First-principles data

- gaseous BH2F, name: fluoroborane: binary-encounter-Bethe (BEB) theory on G0W0 levels//ωB97X-D3(BJ) (remark: not checked against measurements) total electron-impact ionization cross section at 15 eV 0.134 Å², total electron-impact ionization cross section at 20 eV 0.696 Å², total electron-impact ionization cross section at 30 eV 1.92 Å², total electron-impact ionization cross section at 50 eV 3.06 Å², total electron-impact ionization cross section at 70 eV 3.46 Å², total electron-impact ionization cross section at 100 eV 3.55 Å²
- gaseous WHF5, name: pentafluorohydridotungsten: binary-encounter-Bethe (BEB) theory on G0W0 levels//ωB97X-D3(BJ) (remark: not checked against measurements) total electron-impact ionization cross section at 15 eV 0.102 Å², total electron-impact ionization cross section at 20 eV 1.42 Å², total electron-impact ionization cross section at 30 eV 4.59 Å², total electron-impact ionization cross section at 50 eV 7.96 Å², total electron-impact ionization cross section at 70 eV 9.45 Å², total electron-impact ionization cross section at 100 eV 10.2 Å²
- gaseous SO2F, name: fluorodioxosulfur: binary-encounter-Bethe (BEB) theory on G0W0 levels//ωB97X-D3(BJ) (remark: not checked against measurements) total electron-impact ionization cross section at 15 eV 0.190 Å², total electron-impact ionization cross section at 20 eV 1.12 Å², total electron-impact ionization cross section at 30 eV 3.15 Å², total electron-impact ionization cross section at 50 eV 5.34 Å², total electron-impact ionization cross section at 70 eV 6.20 Å², total electron-impact ionization cross section at 100 eV 6.52 Å²
- gaseous AuF3, name: gold trifluoride: binary-encounter-Bethe (BEB) theory on G0W0 levels//ωB97X-D3(BJ) (remark: not checked against measurements) total electron-impact ionization cross section at 15 eV 0.216 Å², total electron-impact ionization cross section at 20 eV 1.71 Å², total electron-impact ionization cross section at 30 eV 4.51 Å², total electron-impact ionization cross section at 50 eV 7.35 Å², total electron-impact ionization cross section at 70 eV 8.47 Å², total electron-impact ionization cross section at 100 eV 8.96 Å²